HSE06 hybrid DFT gives Mn4SiO4(TeO3)Cl2 in P21/m a calculated layer band gap of 3.91 eV. r2SCAN meta-GGA predicts that the (100) face of plutonium technetium boride PuTcB4 in Pbam (terminated by B (out of PuTcB2) over B, PuTcB (out of PuTcB2) and B) has a moment within spheres of topmost atoms (Pu) of 4.47 μB. r2SCAN meta-GGA predicts that a random solid solution of Hf0.5Al0.5B2 in P6/mmm has a volume of 9.3 Å³/atom. HSE06 hybrid DFT predicts that diffusion of Y-site Zn via Y vacancies in bixbyite yttrium sesquioxide in Ia-3 (net charge -4) (remark: The guest and the vacancy have formal charges of one sign, so they may repel, and be kept together only by the definition) has a migration barrier (in all three dimensions) of 2.50 eV. r2SCAN meta-GGA predicts that the (C(N) + P(Si)) complex in β-trisilicon tetranitride (remark: some electrons of C_N–P_Si(-4) may be the host's own; C_N–P_Si(-4) may not be converged) has a metastable transition level above valence band (-3/-4) of 4.71 eV. r2SCAN meta-GGA gives CaCu5-type YbNi5 a nearest neighbours (Ni–Ni) of 2.40 Å and a nearest neighbours (Yb–Ni) of 2.79 Å. r2SCAN meta-GGA gives the N-diniobium pentoxide(20-1) surface in C2/m (terminated by O (out of NbO) over Nb (out of NbO2), 2 O (out of NbO2), Nb (out of NbO) and 2 O) an outer atoms move out from slab middle (O) of 0.03 Å. r2SCAN meta-GGA predicts that the (100) surface of BaYCuS3 in Cmcm (ending in BaYCuS3 over BaYCuS3) has an outer atoms move out from slab middle (Ba) of 0.03 Å, an outer atoms move out from slab middle (Y) of -0.34 Å and an outer atoms move out from slab middle (Cu) of -0.33 Å. r²SCAN+rVV10 gives a random solid solution of GeS1.781Se0.219 in I-42d a volume of 23.8 Å³/atom. r²SCAN with HSE06 band edges gives La on Sr's site in SrLaGaO4 in I4mm (in the growth that favours it most) (remark: further charges may be stable) a formation energy with Fermi level in mid gap of -0.76 eV. r²SCAN with HSE06 band edges gives a Cl(S) center in Ag8GeS6 in Pna21 (Wyck. 4a, frac. coords. 0.12 0.27 -0.01, most defect-favoring growth limit) a formation energy with Fermi level in mid gap of 0.33 eV. r2SCAN meta-GGA predicts that the Cd2SnSiP4(101) surface in I-4 (terminated by half a layer of P over Cd, P and Sn, from the bulk band edges) has an electron affinity of 3.44 eV.